Calculated properties

compound & space group & theory & static ε_r & measured \\
\hline
InPS4 & C2/m & r²SCAN and r²SCAN+rVV10 & 10.3 & - \\
MgCr2S4 & Fd-3m & r²SCAN and PBEsol+U & 11.3 & - \\
CaVP2O7 & P-1 & r²SCAN+U and HSE06 & 7.5 & - \\
Ge2OF5 & C2/m & r2SCAN & 37.8 & - \\
CuIn4AlSe8 & P-42m & r²SCAN and r²SCAN+rVV10 & 11.2 & - \\
Ca3(BO3)As & P63/mmc & r2SCAN & 12.9 & - \\
SrAg2SnSe3S & P1 & r²SCAN and r²SCAN+rVV10 & 14.7 & - \\
SrZnOSe & Cmc21 & r2SCAN & 10.4 & - \\
EuB4O7 & Pmn2_1 & r²SCAN and HSE06 & 9.6 & - \\
botallackite (Cu2(OH)3Cl) & - & r²SCAN+rVV10 and HSE06 & 6.9 & - \\
AlPO4 & C2 & r2SCAN & 3.5 & AlPO4 (phase not stated): static permittivity = 3 (microwave dielectric ceramic) \\
Ag2MgGeO4 & I-4 & r2SCAN & 9.7 & - \\